Simulation summary

a-SiO2 with a surface OH coverage of 4.1 per nm², RuO4 adsorbed on a full inhibitor layer of pivalic acid (bound by tBuCOOH + OH* → C5H9O2* + H2O; 2.8 per nm²), less one molecule per cell,, in-plane cell area 1.45 nm² / transition-state theory on rev-vdW-DF2//r2SCAN+rVV10 (remark: not checked against measurements; one patch of a glass that a learned potential made; the slab has a lower form; with estimated vibrations) / Arrhenius activation energy of molecular desorption at 250 °C 0.35 eV / log10 of the molecular desorption rate constant in s⁻¹ at 150 °C 11.3 / log10 of the molecular desorption rate constant in s⁻¹ at 250 °C 12.1 / log10 of the molecular desorption rate constant in s⁻¹ at 350 °C 12.6
InGaZnO4 (amorphous), O atom (bonded to 1 In, 1 Ga and 1 Zn; 2.78 Å from the defect) at interstitial H (charge -1; as a hydroxyl; nearest metals Ga at 2.2 Å, Ga at 2.5 Å, Ga at 2.7 Å, Zn at 2.8 Å and In at 3.0 Å) / LAK on r2SCAN geometries (remark: such values missed their lab check; a learned potential made the glass; metals trap two of the electrons, and in HSE06 such forms are almost never as stable as charge +1; includes a lasting rearrangement of the glass; the sign means little, as η is near 1) / nuclear quadrupole coupling constant C_Q of ¹⁷O -3.69 MHz